V_O near the Si4O5N2/Si(001) interface, d_int = 4.7 Å (in a-Si4O5N2, from interface #1) | TASK (remark: one site in one model; the defect moves or rebonds away from this site; its rebonding leaves an atom further out short of a bond; the same calculation in HSE06 missed its lab check) | ε(+1/0) − E_VBM, Si: 0.10 eV
Si monovacancy near the interface between HfO2 and Si(001), 4-fold Si-coordinated site in Si, 1.7 Å away from interface 1, where the upper Si(001) face meets HfO2 | HSE06 hybrid DFT (remark: one site in one model; one charge is only metastable; the defect moves or rebonds away from this site; includes a wider rearrangement of the stack; the carrier is trapped on other atoms nearby; not converged with the cell's size; this method missed its lab check) | ε(0/-2) − E_VBM, Si: 1.44 eV | trap depth below the Si conduction band, 0/-2 transition: -0.32 eV | 0/-2 CTL referenced to the VBM of amorphous HfO2: 3.63 eV | Ec − E(0/-2), amorphous HfO2: 1.92 eV
interstitial H in the Si3N4/Si(111) interface region, 3.1 Å from interface 2 in a-Si3N4, bonded to 2 Si for q = +1 and to 1 Si for q = -1 | HISS (remark: one site in one model; a metastable level in HSE06; the H stays a proton, with its electrons on the stack's own atoms; not converged with the cell's size; its depth differs with its charge; the same calculation in HSE06 missed its lab check) | ε(0/-1) − E_VBM, Si: 1.09 eV
Ge on Si's site near the interface of HfO2/SiO2 on Si(001), 1.2 Å into the amorphous SiO2 from interface 2, the first interface of SiO2 with HfO2, at a site bonded to 4 O | HISS (remark: one site in one model; a metastable level in HSE06; includes a wider rearrangement of the stack; the same calculation in HSE06 missed its lab check) | ε(-1/-2) − E_VBM, Si: 0.19 eV